First-principles data

optB88-vdW on rev-vdW-DF2 geometries predicts that an ordered monolayer of the phosphonic acid C6H7O3P (R-PO(OH)2 → RPO3H* + H*, R = phenyl, H* on a surface anion) on clean rutile SnO2(110) (remark: not checked against measurements; sensitive to the slab's thickness; a small difference, which magnifies errors; at one density or more, a proton has passed between the heads, so the equation gives their average form; at one density or more, protons moved, so the layer isn't quite the equation's product) has an energy change per molecule added on taking the packing density from 2.33 to 3.11 per nm² (negative if energy is released) of -2.7 eV.

HSE06 on r2SCAN geometries gives an O atom (bonded to 2 In and 1 Ga; 1.91 Å from the defect) at interstitial H (charge -1; as a hydroxyl; nearest metals Ga at 2.5 Å, In at 2.6 Å, In at 2.7 Å, In at 3.0 Å and In at 3.2 Å) in a-InGaZnO (In:Ga:Zn = 2:3:1) (remark: such values missed their lab check; a learned potential made the glass; it may ionize in a larger cell; metals trap two of the electrons, and in HSE06 such forms are almost never as stable as charge +1) an oxygen-17 quadrupolar coupling C_Q of 3.70 MHz.

optB88-vdW on rev-vdW-DF2 geometries gives an ordered monolayer of the amine C6H7N (R-NH2 → RNH2*, R = phenyl) on unmodified rhenium (0001) (5.08 molecules/nm², 2 per cell) (remark: this kind of calculation missed its lab check; such changes were mostly too negative; noisy by about 0.05 eV; not every molecule is bonded to the surface) an overlayer-induced change in work function ΔW of -1.87 eV.

TASK predicts that an O vacancy with added NH near the interface of monoclinic HfO2(001) on amorphous SiO2 (0.2 Å into the monoclinic HfO2 from interface 1) (remark: one site in one model; involves a charge at which the stack's own anions bond to each other; the same calculation in HSE06 missed its lab check) has a trap energy above the monoclinic HfO2 valence band, +2/0 transition of 0.26 eV.

HISS predicts that O-site N near the a-SiO2/a-InGaZnO4 interface (within non-crystalline InGaZnO4, 6.3 Å from interface no. 2) (remark: one site in one model; a metastable level in HSE06; the glass itself may hold the carrier; the same calculation in HSE06 missed its lab check) has a thermodynamic charge-state transition energy (+1/0) measured from the valence band top of amorphous InGaZnO4 of 2.81 eV and a thermodynamic charge-state transition energy (0/-1) measured from the valence band top of amorphous InGaZnO4 of 2.73 eV.

HSE06 on r2SCAN+rVV10 geometries predicts that La-doped tetragonal (P42/nmc) HfO2 with La on 6.25% of cation sites and compensating vacancies on 1.56% of O sites (+3% biaxial strain relative to the polar phase's (111) plane, lowest-energy orientation for this phase, one Hf30La2O63 SQS cell) (remark: not checked against measurements; the tetragonal cell is distorted, and is tetragonal only on average) has a top of the occupied states relative to that of the polar orthorhombic Pca2_1 film, anion-aligned of 0.02 eV and a ΔE_C relative to the polar Pca21 film (aligned at the anions) of 0.80 eV.

DFT (r2SCAN) predicts that a Ga atom (neighbours O at 1.87, 1.89, 1.99, 2.04 and 2.09 Å; nearest metal Ga at 2.80 Å; 2.22 Å from the defect) at an O vacancy holding two H (charge +1; as two H on metals; the missing O was bonded to 2 Ga and 1 Zn; nearest metals Ga at 1.8 Å, Ga at 2.2 Å, Zn at 2.3 Å, Ga at 2.9 Å and Ga at 3.2 Å) in amorphous ternary oxide containing gallium and zinc in a mole ratio of 5 to 1 (remark: a learned potential made the glass; the structure isn't a minimum in HSE06; this method's Ga and In couplings were 30 to 70% too small in two measured radicals; the isotropic part lacks core polarization; this form is never the stable one in HSE06) has an isotropic ⁶⁹Ga hyperfine interaction A_iso of -11.3 MHz, a ⁶⁹Ga principal HFCC (smallest in magnitude) of -8.3 MHz, an intermediate-magnitude principal value of the ⁶⁹Ga hyperfine tensor of -12.4 MHz and a ⁶⁹Ga HFC tensor principal value of greatest magnitude of -13.3 MHz.

r2SCAN molecular dynamics gives the recoil ejection of Ru from the surface of initially clean Ru(0001) with 5.3 O atoms added per nm² (outward kick perpendicular to the surface on the Ru atom (9 Ru-Ru plus 2 Ru-O surface bonds, 1.21 Å below the top atom), 0.76 nm² supercell at 0 K) (remark: this method missed its lab check on differences between elements' cohesive energies; it probably has to squeeze past another atom; from the kinematics of one elastic head-on hit from behind, so not a sputtering threshold) a minimum He ion energy needed to transfer the threshold recoil energy of 74.4 eV, a minimum Ne ion energy needed to transfer the threshold recoil energy of 19.6 eV, a minimum Ar ion energy needed to transfer the threshold recoil energy of 13.4 eV, a minimum Kr ion energy needed to transfer the threshold recoil energy of 11.0 eV, a minimum Xe ion energy needed to transfer the threshold recoil energy of 11.1 eV and a threshold electron energy for knock-on ejection of 369 keV.

r2SCAN on r2SCAN+rVV10 geometries predicts that one Kr atom in amorphous LaAlO3 (at one cell's bottleneck, in a ring of 1 Al, 4 La and 5 O atoms, centred 1.32 Å from the nearest atom of the undisturbed glass, closest contact Kr to O 2.73 Å) (remark: not checked against measurements; a learned potential made the glass; bonds of the glass change; a lower path may be missing) has an activation energy of permeability (peak of the lowest-barrier path across the glass, gas-phase reference) of 5.17 eV.

RPBE//r2SCAN+rVV10 predicts that the etch reaction CdF2(s) + HCOOH(g) → CdF(HCOO)(g) + HF(g) of CdF2 (bulk) in Fm-3m (remark: only r2SCAN+rVV10 has a lab check's verdict) has a ΔE_overall per atom removed of 1.31 eV.

PBEsol ΔSCF on r2SCAN+rVV10 geometries predicts that a surface Al atom (bonded to 3 N and F; 1.8 Å below the adsorbate-free surface's top heavy atom) beside intact adsorbed HCl on AlN(0001) with 3/4 ML of F (1 ML = one per top-layer Al atom) (at a coverage of 1.00/nm²) (remark: its lab check passed, but had no case like this; the slab has an unscreened polarization field; the slab's own field lowers the top's lines by roughly 0.55 eV against the substrate's; at best metastable, as a reacted form is lower; a bond of the surface opens) has an Al 2p3/2 chemical shift referenced to the substrate's own Al 2p3/2 line of 1.04 eV.

DD-r2SCAN predicts that substitutional Ge on the Si site adjacent to substitutional Ti on the Si site in 4H-SiC (at the h site of Si and the k site of Si, spin moment 0 μB in charge state 0 and 1 μB in charge state -1) (remark: the pair isn't bound at some charges; such values missed their lab check) has a full width at half maximum of the emission band at 0 K for hole capture at charge -1 of 0.40 eV.

RPBE//rev-vdW-DF2 gives SiH2Cl2 adsorbed on Si-terminated Mo3Si(110) precovered with 3.7 PF3 per nm² (1.35 nm² cell) (remark: the same calculation in rev-vdW-DF2 missed its lab check on clean surfaces; the layer rearranges into a higher form than its reference, and a lower one may exist; an adsorbed state may be short-lived) an adsorption energy ΔE_ads (exothermic negative) of 0.57 eV and an adsorption energy relative to that on the clean surface (positive = destabilized) of 1.34 eV.

r2SCAN+rVV10 gives an F atom (bonded to C; one of 2 alike) of intact adsorbed CHF3 on monoclinic ZrO2(-111) hydroxylated to 4.5 bridged OH groups/nm² (at a coverage of 0.75/nm²) a length of the F–C bond of 1.33 Å and a height relative to the topmost heavy atom of the surface before adsorption of 2.9 Å.

HSE06 on r2SCAN geometries predicts that an O atom (bonded to 3 Ga at 1.85 to 1.93 Å) in amorphous ternary oxide containing indium and gallium in a mole ratio of 1 to 5 (quenched sample no. 6, free of defects) (remark: such values missed their lab check; a learned potential made the glass) has an oxygen-17 quadrupolar coupling C_Q of 5.65 MHz.

HSE06 on r2SCAN geometries gives an extra W atom in hydrogenated amorphous silicon carbonitride (SiCN:H) with 21% H (charge 0, mean over cells) (remark: not checked against measurements; the glass is a bond-switching model; the guest binds to a flaw of the glass in some cells; a lower path may be missing; the glass settles at the lowest site, which raises the barrier) a migration energy barrier to a distance of 10 Å, referenced to the lowest site of 5.43 eV.